DFT results

With r²SCAN+rVV10, we obtain for O5 Pt2 Se1 [P-1] a density of 8.35 g/cm³, an energy above competing phases of 122 meV/atom and a cohesive energy of 4.22 eV/atom.

With HSE06, we obtain for Ba1 Ca2 Fe1 La1 Mn1 Nb2 O12 [Cc] a mean altermagnetic splitting in HSE06 of 0.097 eV.

Calculations on Gd1 O4 Zn3 [P21/m] with r2SCAN yield a volume of 13 Å³/atom.

Calculations on Heusler-type trimanganese silicide with the RPA on formation and cohesion (on r²SCAN's orbitals) yield a cohesive energy by the RPA of 3.25 eV per atom.